Calculated properties

Within SCAN, the (11-20) surface of PbSnTe2 in R-3m (4.5 Å film) (remark: doubtful: it includes the strain energy of another functional's geometry) is found to have a surface energy of 0.2 J/m².
the (101) Ga₁₀PdSr₂ surface in #139 (12.9 Å film) was studied in r²SCAN, where its surface energy equals 0.9 J/m².
Within TM, the (010) surface of Ag2GeSTe2 in Cmc21 (3.6 Å film) (remark: doubtful: it includes the strain energy of another functional's geometry) is found to have a surface energy of 0.3 J/m².
Within r2SCAN+D4, the (100) Ca₂B₂SiO₇ surface in #113 (10.6 Å film) is found to have a surface energy of 1.1 J/m².